## Cu<sub>2</sub>FeMnTe<sub>4</sub> in P-42m, #111
DFT (PBEsol) results
remark: not the ground state; doubtful: the cell and its end members may not have kept one structure
mixing enthalpy with respect to P-43m MnCu<sub>3</sub>Te<sub>4</sub> and P-43m MnFe<sub>3</sub>Te<sub>4</sub>: -2.578 meV atom⁻¹